MgCoO$_{2}$ (space group Pmmm)
functional: LDA
longest Mg–X distance (X = first-shell neighbor): 2.078 angstrom

MgZnSe$_{2}$ (space group Cm), -2.4% uniaxial strain along [001]
functional: PBEsol
longest Mg–X distance (X = first-shell neighbor): 2.566 angstrom
mean transverse strain ε$_{trans}$: 0.821 %

MgPb2S2Se (space group Immm), -3.6% biaxial strain in the (001) plane
functional: PBE
longest Mg–X distance (X = first-shell neighbor): 2.838 angstrom
out-of-plane strain normal to (001): 2.753 %

MgPtTiO$_{4}$ (space group Imma), -2% uniaxial strain along [001]
functional: PBEsol
longest Mg–X distance (X = first-shell neighbor): 2.046 angstrom
mean transverse strain ε$_{trans}$: 0.679 %

MgZnGeO4 (space group I212121), +2.4% uniaxial strain along [010]
functional: PBE
longest Mg–X distance (X = first-shell neighbor): 1.990 angstrom
mean transverse strain ε$_{trans}$: -0.931 %

MgCd$_{2}$STe$_{2}$ (space group Imm2), +1% biaxial strain in the (100) plane
functional: PBE
longest Mg–X distance (X = first-shell neighbor): 2.812 angstrom
out-of-plane strain normal to (100): -0.841 %

Mg$_{2}$ZnCl$_{6}$ (space group C2/m), -1% biaxial strain in the (100) plane
functional: PBE+D3(BJ)
longest Mg–X distance (X = first-shell neighbor): 2.500 angstrom
out-of-plane strain normal to (100): 0.558 %

Mg4ZnCdO6 (space group Pm), -0.5% biaxial strain in the (001) plane
functional: r2SCAN
longest Mg–X distance (X = first-shell neighbor): 2.181 angstrom
out-of-plane strain normal to (001): 0.285 %

MgZn$_{5}$S$_{6}$ (space group Cm), at 8 GPa
functional: PBE
longest Mg–X distance (X = first-shell neighbor): 2.369 angstrom
volumetric strain: -9.296 %

MgMnCo2Ag2 (space group P21/m), -2.25% uniaxial strain along [001]
functional: PBEsol
longest Mg–X distance (X = first-shell neighbor): 2.764 angstrom
mean transverse strain ε$_{trans}$: 0.911 %

MgZnSiO4 (space group Imma)
functional: r2SCAN
longest Mg–X distance (X = first-shell neighbor): 2.071 angstrom

MgZn3O4 (space group Pmm2)
functional: PBEsol
longest Mg–X distance (X = first-shell neighbor): 1.971 angstrom

MgZn2O3 (space group Imm2), -1% uniaxial strain along [010]
functional: PBE
longest Mg–X distance (X = first-shell neighbor): 1.983 angstrom
mean transverse strain ε$_{trans}$: 0.342 %

MgCd$_{2}$SnO$_{4}$ (space group Amm2), +2% uniaxial strain along [010]
functional: r2SCAN+D3(BJ)
longest Mg–X distance (X = first-shell neighbor): 2.034 angstrom
mean transverse strain ε$_{trans}$: -0.560 %

orthorhombic magnesium silicon nitride (space group Pna2$_{1}$), +2% uniaxial strain along [100]
functional: PBE
longest Mg–X distance (X = first-shell neighbor): 2.140 angstrom
mean transverse strain ε$_{trans}$: -0.500 %

MgCdZn$_{2}$O$_{4}$ (space group Pm), +2.4% uniaxial strain along [010]
functional: PBE
longest Mg–X distance (X = first-shell neighbor): 2.037 angstrom
mean transverse strain ε$_{trans}$: -0.832 %

Mg$_{2}$GeSiO$_{6}$ (space group Cc), +2.4% biaxial strain in the (010) plane
functional: PBEsol
longest Mg–X distance (X = first-shell neighbor): 2.512 angstrom
out-of-plane strain normal to (010): -1.860 %